Within PBEsol ΔSCF on r²SCAN geometries, the complex formed by a Si atom occupying a Ga lattice site and a Be atom occupying a Ga lattice site (SiGa–BeGa) in GaN (charge 0, atom: Be with 4 N at 1.77 to 2.02 Å, part of the defect) (remark: such values missed their lab check, which had only other elements) is found to have a Be 1s core-level shift with respect to Be_Ga in the -1 charge state of 0.60 eV.
Within HSE06 ΔSCF on r²SCAN geometries, the complex formed by an O atom occupying an As lattice site and a Be atom occupying an Al lattice site (OAs–BeAl) in AlAs (charge 0, atom: Be with 3 As at 2.21 Å, part of the defect) (remark: such values missed their lab check, which had only other elements; one k-point can split like atoms by about 0.3 eV) is found to have a Be 1s core-level shift with respect to Be_Al in the -1 charge state of 0.82 eV.